First-principles data

1. AcBiO2Se (Cm), no spin: r²SCAN calculated direct gap E<sub>g</sub>^dir 2.08 eV
2. Cu<sub>3</sub>In<sub>2</sub>Ga (P6/mmm): GGA-PBEsol electron-phonon resistivity at 300 K 9 μΩ·cm